Simulation summary

Calculations on trigonal Pt2Se3S in P-3m1 with SCAN+rVV10 yield a formation energy from the elements of -0.52 eV atom⁻¹.

Experimentally, SnBaO3 (Pm-3m) has a band gap of 3.1 eV (perovskite). With HSEsol, we obtain for perovskite SnBaO3 a computed energy band gap of 2.36 eV.

Calculations on substitutional Nb on the Hf site in rhombohedral Hf2PSe2 in R-3m (1 of 14 replaced) with SevenNet-0 (machine-learned potential) (remark: doubtful: it includes the strain energy of another functional's geometry) yield a substitution energy E_sub of 1.36 eV.

Calculations on a neutral vacancy on the Ta sublattice in monoclinic Pt2TaSSe5 in Cm (36-atom simulation cell) with r2SCAN+D3(BJ) yield a D(E) averaged from about 0.4 eV below to about 0.4 eV above EF of 0.194 states/eV per atom.

Calculations on a neutral vacancy on the Y sublattice (site 1 of 2) in monoclinic AlInY2N4 in Pm (32 atoms per supercell, pure elements as reference) with r²SCAN yield an E_f of 9.79 eV.

With HSE06, we obtain for substitutional Bi on the Sn site in cubic SnHfMg4O8 in F-43m (1 of 4 replaced) (remark: doubtful: it includes the strain energy of another functional's geometry) a substitution energy E_sub of 2.74 eV.

With r²SCAN, we obtain for cubic GaCr2Se4 in Fd-3m a D(E) averaged from about 0.4 eV below to about 0.4 eV above EF of 0.328 states/eV per atom, a spin polarization P close to the Fermi level of 67.59 % and a largest atomic spin magnetic moment of 3.326 μB.

Calculations on the (010) facet of orthorhombic Zn6Ni5Co in Cmmm (film thickness 17.4 Å) with SOGGA yield an electron work function of 4.74 eV.

With PET-OMat-S (machine-learned potential), we obtain for substitutional Te on the Se site in hexagonal Zr2Se in P6_3/mmc (1 of 8 replaced) a substitution energy E_sub of 1.26 eV.

With SOGGA, we obtain for a neutral Au-on-In antisite (11-fold site) in hexagonal In6Au4Ba in P-6m2 (33 atoms per supercell, pure elements as reference) (remark: doubtful: it includes the strain energy of another functional's geometry) an E_f of 0.30 eV.

Calculations on the (100) facet of tetragonal Ni5Pd2Fe in I4/mmm (film thickness 9.1 Å) with HSE12s (remark: doubtful: it includes the strain energy of another functional's geometry) yield an E_surf of 0.68 J/m2.

Calculations on orthorhombic AlZn2Rh3 in Cmmm with EV93 yield a D(E) averaged from about 0.4 eV below to about 0.4 eV above EF of 0.430 states/eV per atom.

With PBEsol, we obtain for substitutional Ga on the Al site in orthorhombic AlCuTi in Imma (1 of 12 replaced) (remark: doubtful: it relaxed to a cell whose proportions differ from the given one's by over 8%) a D(E) averaged from about 0.4 eV below to about 0.4 eV above EF of 0.859 states/eV per atom, a spin polarization P close to the Fermi level of -7.12 %, a total magnetization of the cell of 10.51 μB and a largest atomic spin magnetic moment of 0.720 μB.

With SevenNet-l3i5+D3(BJ) (machine-learned potential), we obtain for hexagonal TiSiO4 in P6_3mc a highest zone-center phonon frequency of the computed cell of 1071 cm⁻¹.

Calculations on Y2PtAg in P4/mmm with WC (remark: doubtful: it includes the strain energy of another functional's geometry) yield a formation energy from the elements of -0.79 eV atom⁻¹.

With optB88-vdW, we obtain for the (010) facet of orthorhombic Hf2N in Pnnm (film thickness 13.6 Å) a computed energy band gap of 0.00 eV.